DFT results

[rev-vdW-DF2] F–P bond cleavage in adsorbed PF on Ir(111), leaving F* and P*: F-P distance in the transition state (breaking bond) = 2.13 Å, magnitude of the transition state's imaginary frequency (rigid slab) = 196 cm-1, net Bader charge on the adsorbate in the transition state = -0.14 e, zero-point correction to the forward barrier = -0.04 eV
[rev-vdW-DF2] the reaction PF2* → PF* + F* on Co/Si-terminated CoSi(100): F-P distance in the transition state (breaking bond) = 1.79 Å, magnitude of the transition state's imaginary frequency (rigid slab) = 105 cm-1, net Bader charge on the adsorbate in the transition state = -0.34 e, zero-point correction to the forward barrier = -0.05 eV
[rev-vdW-DF2] PF3* → PF2* + F* on Rh(211): F-P distance in the transition state (breaking bond) = 2.14 Å, magnitude of the transition state's imaginary frequency (rigid slab) = 166 cm-1, net Bader charge on the adsorbate in the transition state = -0.34 e, zero-point correction to the forward barrier = -0.04 eV
[rev-vdW-DF2] dissociation of adsorbed PF into adsorbed F and P on the Ni-terminated δ-Ni2Si(100) surface (lattice parameters b < a < c): F-P distance in the transition state (breaking bond) = 1.95 Å, magnitude of the transition state's imaginary frequency (rigid slab) = 229 cm-1, net Bader charge on the adsorbate in the transition state = -0.52 e, zero-point correction to the forward barrier = -0.03 eV
[rev-vdW-DF2] PF2* → PF* + F* step on the Si-terminated IrSi(011) slab (axes b < a < c): F-P distance in the transition state (breaking bond) = 1.83 Å, magnitude of the transition state's imaginary frequency (rigid slab) = 183 cm-1, net Bader charge on the adsorbate in the transition state = -0.19 e, zero-point correction to the forward barrier = -0.04 eV
[rev-vdW-DF2] F–P bond cleavage in adsorbed PF on Ru(0001), leaving F* and P*: F-P distance in the transition state (breaking bond) = 2.16 Å, magnitude of the transition state's imaginary frequency (rigid slab) = 139 cm-1, net Bader charge on the adsorbate in the transition state = -0.47 e, zero-point correction to the forward barrier = -0.04 eV